Calculated properties

| crystal | space group | theory | remark | result |
|---|---|---|---|---|
| Cs2CaI4 | #139 | DFT-LDA | - | hole mass (harmonic mean over directions) 1.714 m_e |
| Cr2N | #194 | DFT-LDA | - | density of states within about 0.2 eV of the Fermi level 1.052 states/eV per atom |
| In2Se | P-3m1 | HSE06 hybrid DFT | - | density of states within about 0.2 eV of the Fermi level 0.254 states/eV per atom; mean Fermi velocity 8.393 10⁵ m/s |
| WRh | Pmma | DFT (PBEsol) | without LO-TO splitting | highest zone-center phonon frequency 224 cm⁻¹ |